DFT results

A freestanding sheet of brucite MgH2O2 (1-layer) was studied in HSE06@PBE, where its electron affinity equals 0.99 eV.
Within HSE06@PBE, a freestanding sheet of SnSeS (P1) (1-layer) (remark: doubtful) is found to have an electron affinity of 5.06 eV.